First-principles data

* Ir2In3 (space group P-3m1): vdW-DF-C09 N(E) within ~0.2 eV of E_F 0.597 states/eV per atom
* AgO₂Sr (space group P4/mmm), +0.8% [001] uniaxial strain: DFT-r2SCAN N(E) within ~0.2 eV of E_F 0.151 states/eV per atom, Fermi velocity averaged over the Fermi surface 8.498 10⁵ m/s, energy difference ΔE with respect to the unstrained lattice 0.405 meV atom⁻¹, uniaxial stress (+ tensile, − compressive) 1.079 GPa
* Ba₄CdZn (space group Cmmm), biaxially strained by -4.5% in the (001) plane: DFT-HSE06 N(E) within ~0.2 eV of E_F 0.846 states/eV per atom, energy difference ΔE with respect to the unstrained lattice 20.15 meV atom⁻¹, half-trace of the in-plane stress tensor (compression negative) -1.653 GPa
* AsIn₂N (space group Pmc2₁): DFT-HSE06 N(E) within ~0.2 eV of E_F 0.029 states/eV per atom
* Ge₄Ni₂TiZr (space group P4mm), at 20 GPa: r²SCAN+rVV10 N(E) within ~0.2 eV of E_F 0.603 states/eV per atom
* AlO₄W (space group Cmmm), biaxially strained by -1% in the (001) plane: DFT-PBEsol N(E) within ~0.2 eV of E_F 0.215 states/eV per atom, energy difference ΔE with respect to the unstrained lattice 3.170 meV atom⁻¹, half-trace of the in-plane stress tensor (compression negative) -5.214 GPa
* PtTe (space group R3m): OFR2 N(E) within ~0.2 eV of E_F 0.453 states/eV per atom
* AlIn3S4 (space group Pm-3m): MVS (remark: doubtful) N(E) within ~0.2 eV of E_F 0.423 states/eV per atom
* AlIn₂NSb₂ (space group P3m1): HSE12s N(E) within ~0.2 eV of E_F 0.128 states/eV per atom
* AuFe₄Zr (space group F-43m): HISS N(E) within ~0.2 eV of E_F 0.402 states/eV per atom, electron spin polarization in an energy window around E_F 19.02 %, maximum local spin moment 3.110 μ_B
* AgBTi (space group Cmcm), biaxially strained by -1.2% in the (100) plane: SCAN N(E) within ~0.2 eV of E_F 0.371 states/eV per atom
* CuInSn₂ (space group P4/mmm): SCAN N(E) within ~0.2 eV of E_F 0.402 states/eV per atom
* HfV3N4 (space group I4/mmm): DFT-PBEsol N(E) within ~0.2 eV of E_F 0.831 states/eV per atom
* C₄MoNbW₂ (space group Cmm2): DFT-PBEsol N(E) within ~0.2 eV of E_F 0.373 states/eV per atom, arithmetic mean of the Voigt and Reuss shear moduli 229.8 GPa, modulus of elasticity (Hill average) 569.7 GPa, Poisson's ratio (Hill) 0.240, speed of sound (longitudinal, polycrystalline) 7.492 km/s, shear sound speed (polycrystalline) 4.384 km/s
* HfYZr (space group P3m1): BEEF-vdW N(E) within ~0.2 eV of E_F 1.601 states/eV per atom, Fermi velocity averaged over the Fermi surface 2.743 10⁵ m/s, directionally averaged bare plasma frequency 4.083 eV, intraband plasma frequency ω_p (E ∥ ab) 4.082 eV, Drude ħω_p (c-axis component) 4.087 eV, direction-averaged ρλ 10.06 10⁻¹⁶ Ω m²
* MgPtSc (space group Cmcm): DFT-HSE06 N(E) within ~0.2 eV of E_F 0.490 states/eV per atom